L12 FePt3 (Pm-3m), (110) surface, ending in FePt over 2 Pt | r²SCAN | E_vac − EF 4.62 eV
orthorhombic AlPtY(100) surface (Pnma, orthorhombic), Y termination above Al | r²SCAN | E_vac − EF 2.77 eV
NbMnGe (P-62m), (10-10) surface, ending in NbMnGe over Mn | r²SCAN | E_vac − EF 4.27 eV
orthorhombic Sn5CaSr2(111) surface (Cmcm, orthorhombic), Ca termination above Sr | r²SCAN | E_vac − EF 3.11 eV